compound; system; method; remark; initial-state ⟨EB(defect) − EB(no defect)⟩ for the O 1s level of the same atoms [eV]
amorphous phase of In-Ga-Zn-O with 1:3:6 cation stoichiometry; "16 O atoms (those within 4 Å of the defect) at an O vacancy with one H 4.2 Å away (charge -1; as H on metal; the missing O was bonded to 1 Ga and 3 Zn; the metals nearest to the vacant site are Zn at 1.4 Å, Zn at 1.4 Å, Zn at 1.6 Å, Zn at 3.4 Å and Zn at 3.4 Å)"; r2SCAN meta-GGA; "not checked against measurements; a learned potential made the glass; metals trap two of the electrons, and in HSE06 such forms are almost never as stable as charge +1; without the cell's charged background, about 0.2 eV higher per unit of positive charge"; -0.15
reduced-density amorphous InGaZnO₄ (ρ = 4.75 g cm⁻³); "10 O atoms (those within 4 Å of the defect) at an O vacancy holding one H (charge +1; as H on metal; the missing O was bonded to 2 In and 1 Ga; nearest metals Ga at 1.7 Å, In at 2.2 Å, In at 2.3 Å, Ga at 3.0 Å and Zn at 3.1 Å)"; r2SCAN meta-GGA; "not checked against measurements; a learned potential made the glass; without the cell's charged background, about 0.2 eV higher per unit of positive charge"; 0.03
a-InGaO (In:Ga = 1:1); "11 O atoms (those within 4 Å of the defect) at an O vacancy (charge +2; the missing O was bonded to 2 In and 1 Ga; nearest metals In at 2.3 Å, In at 2.4 Å, Ga at 3.3 Å, In at 3.4 Å and In at 3.6 Å)"; r2SCAN meta-GGA; "not checked against measurements; a learned potential made the glass; without the cell's charged background, about 0.2 eV higher per unit of positive charge"; 0.13
amorphous phase of In-Ga-Zn-O with 2:3:1 cation stoichiometry; "12 O atoms (those within 4 Å of the defect) at interstitial H (charge -1; as H on metal; nearest metals Zn at 1.6 Å, Ga at 1.7 Å, Ga at 3.2 Å, Ga at 3.5 Å and Zn at 3.6 Å)"; r2SCAN meta-GGA; "not checked against measurements; a learned potential made the glass; usually not the lowest form at this charge; without the cell's charged background, about 0.2 eV higher per unit of positive charge"; -0.09
amorphous phase of In-Ga-Zn-O with 1:1:2 cation stoichiometry; "11 O atoms (those within 4 Å of the defect) at interstitial H (charge -1; as H on metal; nearest metals Ga at 1.7 Å, Zn at 1.8 Å, Zn at 2.3 Å, Ga at 2.4 Å and Ga at 3.5 Å)"; r2SCAN meta-GGA; "not checked against measurements; a learned potential made the glass; usually not the lowest form at this charge; without the cell's charged background, about 0.2 eV higher per unit of positive charge"; -0.19
amorphous In-Ga-Zn oxide (In:Ga:Zn = 5:1:6); "13 non-hydroxyl O atoms (those within 4 Å of the defect) at interstitial H (charge +1; as a hydroxyl; nearest metals Zn at 2.5 Å, Zn at 2.5 Å, Zn at 2.5 Å, Zn at 2.6 Å and Zn at 2.8 Å)"; r2SCAN meta-GGA; "not checked against measurements; a learned potential made the glass; includes a lasting rearrangement of the glass; without the cell's charged background, about 0.2 eV higher per unit of positive charge"; 0.05
amorphous In-Zn oxide (In:Zn = 5:1); "9 O atoms (those within 4 Å of the defect) at an O vacancy (charge 0; the missing O was bonded to 3 In; nearest metals In at 2.3 Å, In at 2.3 Å, In at 2.4 Å, In at 2.8 Å and In at 3.2 Å)"; r2SCAN meta-GGA; "not checked against measurements; a learned potential made the glass"; 0.08